First-principles data

1. splitting of MoO2(OH)-OMoO2OH (model cluster for MoO3) at its Mo–O bond by the HF2⁻ anion together with the NH4⁺ cation in aqueous medium, 3 further explicit waters, etchant at 1 mol/L, its parts already together, a path on which the metal first binds the new group: r²SCAN-D4/SMD//B3LYP-D4 (remark: this method missed its lab check; the metal has fewer neighbors than in many solids, so may react far more easily than its film; the metal may hold too few waters; ωB97M-V's barriers on metals are below measured ones; forms with a further bridge, which can be much lower, were left out) Gibbs energy barrier at 25 °C (largest rise from the reactants or any minimum reached first) 19.8 kJ/mol, log10 of the Eyring rate per bond in s⁻¹ (25 °C, 1 mol/L of preassociated etchant) 9.3
2. aqueous oxidation of the Si-Si bond of Si(SiH3)(OH)2-SiH3 (a cluster model of silicon) by peracetic acid with HF, 3 further explicit waters, etchant at 1 mol/L, its parts already together, multistep oxidation: ωB97M-V/C-PCM//B3LYP-D4 (remark: this method missed its lab check) Gibbs energy barrier at 25 °C (largest rise from the reactants or any minimum reached first) 83.3 kJ/mol, log10 of the Eyring rate per bond in s⁻¹ (25 °C, 1 mol/L of preassociated etchant) -1.8